{"formula": "orthorhombic BiCrO4", "sg": "Cmcm, no. 63", "xc": "HSE", "calculated band gap [eV]": 2.26}
{"formula": "monoclinic CeMn2I8", "sg": "C2/m, no. 12", "xc": "HSE", "calculated band gap [eV]": 1.60}
{"formula": "triclinic C13H9Fe2NO6S", "sg": "P-1, no. 2", "xc": "HSE", "calculated band gap [eV]": 3.34}
{"formula": "tetragonal CsBa2Fe2F11", "sg": "I4/mmm, no. 139", "xc": "HSE", "calculated band gap [eV]": 5.15}
{"formula": "tetragonal K2NaPuF8", "sg": "I4/mmm, no. 139", "xc": "r²SCAN", "calculated band gap [eV]": 1.62}
{"formula": "Ba3AgSi2O8", "sg": "C2/m", "xc": "HSE", "calculated band gap [eV]": 1.54}
{"formula": "triclinic LaAg(SO4)2", "sg": "P-1, no. 2", "xc": "GW (G₀W₀@r2SCAN)", "calculated band gap [eV]": 7.26}
{"formula": "monoclinic Rb3Sc2PaTe6", "sg": "C2/m, no. 12", "xc": "HSE", "calculated band gap [eV]": 0.00}
{"formula": "hexagonal LaPd3Bi3", "sg": "P63/m, no. 176", "xc": "HSE", "calculated band gap [eV]": 0.00}
{"formula": "monoclinic PaMo2O8", "sg": "Cm, no. 8", "xc": "r²SCAN", "calculated band gap [eV]": 0.57}
{"formula": "HgCdSe2", "sg": "R3m", "xc": "HSE", "calculated band gap [eV]": 0.53}
{"formula": "Y2CuAuO4", "sg": "P-6m2", "xc": "HSE", "calculated band gap [eV]": 3.69}
{"formula": "monoclinic ordered InSb0.5P0.5", "sg": "Cm, no. 8", "xc": "r2SCAN+rVV10", "calculated band gap [eV]": 0.22}
{"formula": "rhombohedral BiGa3(BO3)4", "sg": "R32, no. 155", "xc": "GW (G₀W₀@r2SCAN)", "calculated band gap [eV]": 6.32}
{"formula": "rhombohedral Tl2PtNp3O12", "sg": "R-3m, no. 166", "xc": "HSE", "calculated band gap [eV]": 2.57}
{"formula": "monoclinic C6H5OF", "sg": "P21, no. 4", "xc": "r2SCAN+rVV10", "calculated band gap [eV]": 4.09}